First-principles data

Q: What does DFT-PBE give for monoclinic Ga2 N4 Sc1 Y1 in Cm?
A: The electron effective mass m* is 0.18 m₀.

Task: estimate the PET-OMat-S (machine-learned potential) result for YGaAl2N4 in P-42m.
Answer: ΔEf -1.06 eV per atom

Task: estimate the DFT-r2SCAN result for rhombohedral Cr1 N2 Ta1 in R-3m.
Answer: density of states within about 0.2 eV of the Fermi energy 0.489 states/eV per atom, average vF 4.863 10⁵ m/s, spin polarization around the Fermi energy 24.38 % and maximum local spin moment 2.420 μ_B

Q: What does DFT-PBEsol give for monoclinic ordered GaP0.25As0.5Sb0.25 in Pm (biaxial ε∥ = -1%, (100) plane)?
A: The atomic volume is 23.1 Å3/atom.

Task: estimate the DFT-PBEsol result for rhombohedral ordered Sc0.8In0.2N in R-3m (biaxial ε∥ = +0.75%, (0001) plane).
Answer: lattice parameter a 3.222 Å, unit cell dimension c 38.70 Å, density 5.221 g/cm3, average distance from each atom to its closest neighbor 2.253 Å, minimum distance from N to its nearest neighbors 2.232 Å and maximum first-shell bond length around nitrogen 2.310 Å

Q: What does DFT-PBEsol give for orthorhombic Mo1 Nb1 in Cmmm?
A: The compression modulus is 232 GPa.

Q: What does MACE-MPA-0 (machine-learned potential) give for monoclinic ordered Rb3Ga0.5Al0.5O3 in Cm (biaxial ε∥ = -3.6%, (001) plane)?
A: The strain energy Es is 7.016 meV atom⁻¹ and the half-trace of the in-plane stress tensor (compression negative) is -1.469 GPa.

Q: What does DFT (LDA) give for tetragonal ordered Ba0.5Sr0.5TiO3 in P4/mmm?
A: The ΔEf is -3.56 eV per atom.

Task: estimate the DFT-PBEsol result for tetragonal C1 N1 V1 Zr1 in P4/mmm (remark: doubtful).
Answer: density 6.623 g/cm3, average distance from each atom to its closest neighbor 2.178 Å, lattice parameter a 3.080 Å, unit cell dimension c 4.445 Å and avg. NN distance at the V site (6 neighbors) 2.193 Å

Q: What does r²SCAN+rVV10 give for cubic F6 Ni1 Zr1 in Fm-3m?
A: The atomic volume is 15.9 Å3/atom.

Task: estimate the Stillinger-Weber (force field) result for monoclinic ordered Cd0.75Zn0.25Se0.5Te0.5 in Cm (uniaxial strain ∥ [001]: -3%, transverse dimensions constant).
Answer: strain energy Es 7.507 meV atom⁻¹ and uniaxial stress (+ tensile, − compressive) -2.760 GPa

Q: What does DFT-PBE give for 3R-MoSSe (+2% (0001) biaxial strain, out-of-plane dimension fixed) (remark: doubtful)?
A: The electron effective mass m* is 0.71 m₀.

Q: What does PET-OMAD-S (machine-learned potential) give for WS3 in Cmce?
A: The atomic volume is 23.9 Å3/atom.

Q: What does PBE+D3(BJ) give for ZrCl4 in P2/c (+2.4% biaxial strain in the (010) plane, other dimensions held)?
A: The static relative permittivity is 5.9.

Q: What does PBE+D3(BJ) give for 3R-tungsten disulfide (biaxial ε∥ = -3%, (0001) plane)?
A: The strain energy Es is 31.82 meV atom⁻¹ and the half-trace of the in-plane stress tensor (compression negative) is -10.14 GPa.

Task: estimate the DFT (LDA) result for orthorhombic ordered Si0.5Ge0.5 in Pmm2 (biaxial ε∥ = +1.5%, (001) plane) (remark: doubtful: the gap is so narrow that the bands may be inverted).
Answer: reciprocal of the direction-averaged inverse hole effective mass 0.231 m₀